We ran r2SCAN on WAsSe (C2/m) and found that its formation energy is -0.15 eV per atom. We ran r2SCAN+rVV10 on CaZn2N2 (P-3m1) and found that its formation energy is -0.60 eV per atom. We ran r2SCAN+rVV10 on Sn2P2Se6 (tin selenohypodiphosphate) (P21/c) and found that its formation energy is -0.29 eV per atom. We ran r2SCAN+rVV10 on Fr2SiCl6 (Fm-3m) and found that its formation energy is -1.85 eV per atom. When MnCd2P2 (C2/m) is calculated with r2SCAN+rVV10, the formation energy is -0.12 eV per atom. We ran r2SCAN on AgGa (R-3m) and found that its formation energy is 0.05 eV per atom. We ran vdW-DF-cx on BaHSCl (C2/m) and found that its formation energy is -1.60 eV per atom. We ran HSE06 on InGaO3 (R3c) and found that its formation energy is -1.74 eV per atom. We ran r2SCAN on Pd2AuCdTl2 (Cmmm) (no spin) and found that its formation energy is -0.19 eV per atom. We ran r2SCAN on Ba2CuHg (Fm-3m) and found that its formation energy is -0.20 eV per atom. We ran r2SCAN on PbGeS3 (Cc) and found that its formation energy is -0.50 eV per atom. When PbGeF4 (P4/nmm) is calculated with r2SCAN+rVV10, the formation energy is -2.40 eV per atom. When Cd5Te4Cl2 (C2) is calculated with r2SCAN+rVV10, the formation energy is -0.74 eV per atom. We ran PBEsol on Th2CdTe (Fm-3m) and found that its formation energy is -0.45 eV per atom. When Li2ZnSiTe4 (I-42m) is calculated with HSE06, the formation energy is -0.63 eV per atom. When YIrGe (Pnma) is calculated with r2SCAN, the formation energy is -1.02 eV per atom.